Calculated properties

r2SCAN+rVV10 predicts that cubic CoSi(100) covered by hexagonal BaAg<sub>5</sub>(10-10) has a work of separation of 1.88 J/m², a shortest distance across of 2.50 Å and a contact potential of -1.82 eV. r2SCAN+rVV10 gives P42/mnm GeO2(110) on Ibam Ba2ZnSb2(110) a work of separation of 0.996 J/m², a shortest distance across of 2.52 Å and an interface dipole of 3.58 eV. r2SCAN+rVV10 gives cubic K<sub>2</sub>O(111) covered by InSe(0001) [P6<sub>3</sub>/mmc] a work of separation of 0.292 J/m², a shortest distance across of 3.24 Å and an interface dipole of 2.02 eV. r2SCAN+rVV10 gives Pm-3m LaB6(111) on F-43m GaAs(110) (remark: this method failed a lab check: work of separation) a work of separation of 0.816 J/m².